We ran PBEsol ΔSCF on r²SCAN+rVV10 geometries on a surface Mo atom (bonded to O and 10 Mo, and to S of the adsorbate; 1.1 Å below the adsorbate-free surface's top heavy atom) beside reacted BuSH (split into C4H9S (on Mo) and H (on Mo)) on O(2×1)/Mo(110) with threefold-hollow adsorption at θ_O = 0.5 (0.89 nm⁻² coverage) (remark: its lab check passed, but had no case like this; other products may be lower) and found that its Mo 3d5/2 XPS peak position on a Fermi-referenced binding-energy scale calibrated with one measured line is 228.07 eV and its Mo 3d5/2 relative binding energy (substrate line set to zero) is 0.17 eV.